Simulation summary

We ran r2SCAN on LuIrO$_{4}$ [No. 12] and found that its mass per unit volume is 8.98 g cm⁻³, its energy above the convex hull of competing phases is 90 meV per atom and its cohesive energy E$_{c}$ is 5.82 eV atom⁻¹. We ran HSE06 on KF$_{3}$ [No. 140] and found that its calculated E$_{g}$ (direct) is 4.82 eV and its mass per unit volume is 2.42 g cm⁻³. We ran PET-MAD, harmonic, on a structure that the potential relaxed and DFT didn't on HfTi$_{2}$N$_{4}$ [No. 12] and found that its MLIP-predicted lowest ω$_{opt}$(Γ) (< 0 if imaginary) is 167 1/cm, its maximum phonon frequency at Γ from a machine-learned interatomic potential (no NAC) is 812 1/cm, its lowest vibrational wavenumber among modes that double the unit cell (machine-learned force field, negative when imaginary) is 67 1/cm, its frequency of the most unstable phonon mode with a machine-learned interatomic potential (negative, or 0 if all modes are stable) is 0 1/cm, its MLIP maximum phonon frequency is 881 1/cm and its first moment of the normalised phonon DOS from a machine-learned potential is 421 1/cm. We ran r2SCAN+rVV10 on Ag$_{2}$Nb$_{2}$S$_{5}$ [No. 11] and found that its volume per atom is 18.9 Å^3/atom. We ran r2SCAN on Al$_{5}$N$_{4}$ [No. 82] and found that its mass per unit volume is 3.07 g cm⁻³, its energy above the convex hull of competing phases is 308 meV per atom, its cohesive energy E$_{c}$ is 5.27 eV atom⁻¹ and its D(E$_{F}$) is 0.11 per eV per atom. We ran r2SCAN on the (311) surface of Ti2Fe2C [Fd-3m] and found that its surface energy γ is 2.55 J/m². We ran derived from DFT (r2SCAN) on K$_{8}$Sr$_{2}$W$_{4}$ReO$_{20}$(AsO$_{4}$) [No. 1] (start: r²SCAN) and found that its band gap of the r2SCAN starting point for G0W0 is 2.54 eV. We ran r2SCAN on AuGe [P63/mmc] (no spin) and found that its mass per unit volume is 11.41 g cm⁻³, its cohesive energy E$_{c}$ is 3.53 eV atom⁻¹ and its D(E$_{F}$) is 0.324 per eV per atom.